## tetragonal LaPdAgGe$_{2}$ (I$\bar{4}$m2, tetragonal)
r2SCAN results
interband ε2 (3 eV): 10
interband ε2 (5 eV): 9.2

## tetragonal VNi$_{3}$Zn$_{2}$ (P4/mmm, tetragonal)
r2SCAN results
interband ε2 (0.5 eV): 62
interband ε2 (0.75 eV): 47
interband ε2 (1 eV): 46
interband ε2 (1.25 eV): 37
interband ε2 (1.5 eV): 29
interband ε2 (2 eV): 23

## RbKReF6 (P-31c)
r2SCAN shifted to the HSE06 gap results
refractive index at 589 nm (across c): 1.49
refractive index at 589 nm (along c): 1.48

## orthorhombic Mn$_{3}$Al$_{2}$Ge (Cmmm, orthorhombic)
r2SCAN results
plasma frequency: 3.70 eV
rms Fermi velocity: 4.20 ×10⁵ m/s
resistivity times mean free path: 16.0 ×10⁻¹⁶ Ω m²
lowest plasma frequency: 3.14 eV
highest plasma frequency: 4.15 eV
resistivity times mean free path along best axis: 12.3 ×10⁻¹⁶ Ω m²

## triclinic C$_{6}$H$_{8}$N$_{2}$O$_{2}$ (P$\bar{1}$, triclinic)
r2SCAN+rVV10 shifted to the HSE06 gap results
refractive index at long wavelengths: 1.73
electronic permittivity: 3.00
refractive index at 589 nm: 1.77
birefringence at long wavelengths: 0.424
birefringence at 589 nm: 0.478
Abbe number: 26

## cubic perovskite CsEuCl$_{3}$
r2SCAN+rVV10 results
shear modulus: 13.0 GPa
Young's modulus: 33.4 GPa
Poisson ratio: 0.28
density: 3.74 g/cm³
hydrostatic bulk modulus: 25.7 GPa
universal anisotropy index: 2.8

## monoclinic Sc$_{6}$SbAs$_{3}$P$_{2}$ (C2/m, monoclinic)
r2SCAN results
elastic constant (C44): 81.7 GPa
elastic constant (C55): 51.3 GPa
elastic constant (C66): 47.6 GPa
elastic constant (C15): 16.5 GPa
elastic constant (C25): -7.8 GPa
elastic constant (C35): -7.3 GPa

## rubidium platinum chloride Rb2PtCl4 (P4/mmm)
r2SCAN+rVV10 shifted to the HSE06 gap results
onset of direct absorption at 1 per μm: 5.35 eV
computed onset above band gap: 1.85 eV
onset of direct absorption at 10 per μm: 5.73 eV
direct absorption at 589 nm: 0.00 per μm
efficiency of an ideal solar cell 0.5 μm thick by direct absorption: 0.0 %

## rhombohedral RbNa$_{2}$LaCl$_{6}$ (R3, rhombohedral)
r2SCAN+rVV10 results
quadrupole coupling size (La): 13.0 MHz
highest NQR line (La): 2.79 MHz

## monoclinic Na$_{2}$PbNpI$_{8}$ (P2/m, monoclinic)
r2SCAN+U results
nearest neighbours (Np–I): 3.01 Å
nearest neighbours (Na–I): 3.07 Å
nearest neighbours (Pb–I): 3.15 Å

## tetragonal Ni$_{7}$GeP$_{2}$ (I4/mmm, tetragonal)
r2SCAN results
energy of formation: -0.43 eV per atom

## orthorhombic Sr$_{2}$Cu$_{2}$In (Cmmm, orthorhombic)
r2SCAN results
absorption of a small sphere in water (400 to 700 nm): 31 μm²/μm³
absorption of a small sphere in water (700 to 1350 nm): 7.0 μm²/μm³

## orthorhombic BiCuO$_{2}$ (Immm, orthorhombic)
r2SCAN shifted to the HSE06 gap results
refractive index at 589 nm (along a): 2.55
refractive index at 589 nm (along b): 3.04
refractive index at 589 nm (along c): 2.57

## C8H8N2O2 (P-1)
r2SCAN+rVV10 results
nearest neighbours (H–N): 1.02 Å
nearest neighbours (C–H): 1.08 Å
nearest neighbours (C–O): 1.26 Å
nearest neighbours (C–N): 1.32 Å
nearest neighbours (C–C): 1.38 Å

## LaYGa2 (Amm2)
r2SCAN results
elastic constant (C44): 29.5 GPa
elastic constant (C55): 27.8 GPa
elastic constant (C66): 61.8 GPa

## tetragonal SrMg$_{2}$In$_{2}$ (I4/mmm, tetragonal)
r2SCAN results
elastic constant (C11): 45.7 GPa
elastic constant (C12): 33.3 GPa
elastic constant (C13): 33.2 GPa
elastic constant (C33): 59.1 GPa
elastic constant (C44): 26.4 GPa
elastic constant (C66): 24.8 GPa

## trigonal CaI$_{2}$ (P$\bar{3}$m1, trigonal)
r2SCAN shifted to the HSE06 gap + SOC results
refractive index at 589 nm (across c): 2.00
refractive index at 589 nm (along c): 1.98
experiment: refractive index 1.743 (at 589 nm, in the basal plane), refractive index 1.652 (at 589 nm, along c)

## CrFe2AlC (P4/mmm)
r2SCAN results
mean Bader basin volume (Cr): 11.9 Å³
mean Bader basin volume (Fe): 12.2 Å³
mean Bader basin volume (Al): 10.5 Å³
mean Bader basin volume (C): 9.1 Å³

## monoclinic Na$_{2}$Cu$_{2}$MnSe$_{4}$ (C2/m, monoclinic)
r2SCAN results
net moment: 0.40 μB per atom

## La6Pt13Zn4 (Im-3m)
r2SCAN results
colour CIELAB (L*): 75
colour CIELAB (a*): 2
colour CIELAB (b*): 6
colour CIELAB (C*): 6

## (N2H6)(HPO3F)2 (C2/c)
r2SCAN+rVV10 results
elastic constant (C44): 17.0 GPa
elastic constant (C55): 6.6 GPa
elastic constant (C66): 4.5 GPa
elastic constant (C15): 1.7 GPa
elastic constant (C25): -0.5 GPa
elastic constant (C35): -1.0 GPa

## monoclinic PdSeS (C2/m, monoclinic)
HSE06 results
computed band gap: 0.20 eV
experiment: PdSeS (PdS2 type): band gap 0.65 eV

## BaCoS2 (P-1)
r2SCAN results
mean Bader charge (Ba): 1.49 e
mean Bader charge (Co): 0.86 e
mean Bader charge (S): -1.17 e

## rhombohedral Y$_{3}$ScS$_{6}$ (R$\bar{3}$, rhombohedral)
r2SCAN results
elastic constant (C15): 4.5 GPa